DFT results

Within PBE, rhombohedral InAlN2 (11-20) (R3m) (thickness t = 10.0 Å) is found to have a VBM depth below vacuum of 5.17 eV. Within HSE06@PBE, the (110) surface of zinc-blende AlAs (F-43m) (16.2 Å film) is found to have a VBM depth below vacuum of 5.73 eV. When AlAs (F-43m) is measured, the ionisation energy is 6 eV. orthorhombic SrBiO2Cl (100) (Cmcm) (thickness t = 5.7 Å) was studied in PBE+D3(BJ), where its VBM depth below vacuum equals 6.00 eV. rhombohedral MgCdTe2 (11-20) (R3m) (thickness t = 11.4 Å) was studied in PBEsol+D3(BJ), where its VBM depth below vacuum equals 5.52 eV. Within revPBE, rhombohedral indium oxide (0001) (thickness t = 4.9 Å) is found to have a VBM depth below vacuum of 5.33 eV. Experimentally, In2O3 (Ia-3) has an ionisation energy of 8.15 eV. Within r2SCAN+rVV10, a sheet of HfSSe (C2/m) (3 layers) is found to have a VBM depth below vacuum of 6.09 eV. Within r2SCAN, wurtzite indium nitride (10-10) (thickness t = 9.2 Å) is found to have a VBM depth below vacuum of 5.21 eV. Within LDA, an atomically thin sheet of hexagonal InGaSe2 (P6_3mc) (2L) (remark: doubtful) is found to have a VBM depth below vacuum of 5.50 eV.